Compound  Case  Functional  Remark  IR intensity loss per cell (equivalent single line of the same peak height) [km/mol]
Q³ α-cristobalite SiO$_2$(101) surface (4.9 SiOH nm⁻²)  loss peak (mostly the bend of OH bonded to Hf and Si) in the infrared difference spectrum (after less before, reacting groups only, field normal to the surface, 20 cm-1 line width) of the step O-HfCl3* + H2O2 → O-HfCl2(OOH)* + HCl (earlier: HfCl4 binds at O-H and loses Cl as HCl), 1.6 nm² cell  r²SCAN+rVV10  not checked against measurements; the product may have lower forms  130